Calculated properties

ZrAgIn (space group P6̄m2, no. 187)
functional: r2SCAN
σ_abs/V for a small spherical nanoparticle in water at λ = 400–700 nm: 17 μm²/μm³
σ_abs/V for a small spherical nanoparticle in water at λ = 700–1350 nm: 4.2 μm²/μm³

YbNi₄As₂ (space group P4₂/mnm, no. 136)
functional: r2SCAN
σ_abs/V for a small spherical nanoparticle in water at λ = 400–700 nm: 23 μm²/μm³
σ_abs/V for a small spherical nanoparticle in water at λ = 700–1350 nm: 6.6 μm²/μm³

La₅MgGa₄ (space group P4/mmm, no. 123)
functional: r2SCAN
σ_abs/V for a small spherical nanoparticle in water at λ = 400–700 nm: 17 μm²/μm³
σ_abs/V for a small spherical nanoparticle in water at λ = 700–1350 nm: 3.8 μm²/μm³

Rh6IrPt5 (space group Immm)
functional: r2SCAN
σ_abs/V for a small spherical nanoparticle in water at λ = 400–700 nm: 7.5 μm²/μm³
σ_abs/V for a small spherical nanoparticle in water at λ = 700–1350 nm: 1.5 μm²/μm³

Au₈Zn (space group Immm, no. 71)
functional: r2SCAN
σ_abs/V for a small spherical nanoparticle in water at λ = 400–700 nm: 31 μm²/μm³
σ_abs/V for a small spherical nanoparticle in water at λ = 700–1350 nm: 1.1 μm²/μm³

In3Ga4Sn2 (space group P-1)
functional: r2SCAN
σ_abs/V for a small spherical nanoparticle in water at λ = 400–700 nm: 5.9 μm²/μm³
σ_abs/V for a small spherical nanoparticle in water at λ = 700–1350 nm: 1.6 μm²/μm³

La₃Au₂Sn₂ (space group C2/m, no. 12)
functional: r2SCAN
σ_abs/V for a small spherical nanoparticle in water at λ = 400–700 nm: 18 μm²/μm³
σ_abs/V for a small spherical nanoparticle in water at λ = 700–1350 nm: 6.9 μm²/μm³

ZrZn₁₂ (space group I4/mmm, no. 139)
functional: r2SCAN
σ_abs/V for a small spherical nanoparticle in water at λ = 400–700 nm: 7.7 μm²/μm³
σ_abs/V for a small spherical nanoparticle in water at λ = 700–1350 nm: 4.6 μm²/μm³